As measured, Li2TiO3 (β, C2/c) has a density of 3.413 g/cm³ (ceramic, biphasic sample, nominal 20 mol% Li2TiO3 in Li4SiO4, XRD Rietveld refinement).
Task: estimate the DFT (PBEsol) result for lithium metatitanate (space group C2/c).
Answer: crystallographic density Dx 3.560 g cm⁻³, average distance from each atom to its closest neighbor 1.981 Å, unit cell dimension a 5.136 Å, cell parameter along the b axis 8.558 Å, unit cell dimension c 5.020 Å and β (conventional cell) 111.9 degrees

Q: What does r2SCAN meta-GGA give for In4SbAs3 (space group Cm)?
A: The crystallographic density Dx is 5.552 g cm⁻³, the average distance from each atom to its closest neighbor is 2.669 Å, the unit cell dimension a is 15.24 Å, the cell parameter along the b axis is 8.804 Å, the unit cell dimension c is 7.622 Å and the β (conventional cell) is 109.5 degrees.

Q: What does DFT (PBEsol) give for Sr2MgIn3Ag2 (space group I4mm)?
A: The crystallographic density Dx is 6.384 g cm⁻³, the average distance from each atom to its closest neighbor is 3.047 Å, the unit cell dimension a is 4.961 Å, the unit cell dimension c is 16.06 Å, the average bond length from Mg to its 5 closest atoms is 2.930 Å and the average bond length from In to its 5 closest atoms is 3.000 Å.

Q: What does DFT (PBEsol) give for Pd5Pt3GeSi7 (space group Pm)?
A: The crystallographic density Dx is 9.695 g cm⁻³, the average distance from each atom to its closest neighbor is 2.429 Å, the unit cell dimension a is 5.580 Å, the cell parameter along the b axis is 7.074 Å, the unit cell dimension c is 6.017 Å and the β (conventional cell) is 90.08 degrees.

Task: estimate the DFT (PBEsol) result for In3GaSb2P2 (space group Cmm2).
Answer: crystallographic density Dx 5.286 g cm⁻³, average distance from each atom to its closest neighbor 2.543 Å, unit cell dimension a 8.558 Å, cell parameter along the b axis 8.643 Å, unit cell dimension c 6.113 Å and average bond length from P to its 4 closest atoms 2.551 Å

Task: estimate the DFT (PBEsol) result for Li8SeS3 (space group Pm-3m).
Answer: crystallographic density Dx 2.038 g cm⁻³, average distance from each atom to its closest neighbor 2.471 Å, unit cell dimension a 5.728 Å, average bond length from Se to its 8 closest atoms 2.523 Å and average bond length from S to its 8 closest atoms 2.467 Å

Task: estimate the DFT (PBE) result for KNa (space group Pm-3m).
Answer: crystallographic density Dx 0.961 g cm⁻³, average distance from each atom to its closest neighbor 4.116 Å, average bond length from Na to its 8 closest atoms 4.116 Å and average bond length from K to its 8 closest atoms 4.116 Å

Q: What does DFT (PBEsol) give for MgY2NiCu (space group Cmmm)?
A: The crystallographic density Dx is 5.363 g cm⁻³, the average distance from each atom to its closest neighbor is 2.726 Å, the unit cell dimension a is 10.47 Å, the cell parameter along the b axis is 10.68 Å, the unit cell dimension c is 3.593 Å and the average bond length from Cu to its 9 closest atoms is 2.886 Å.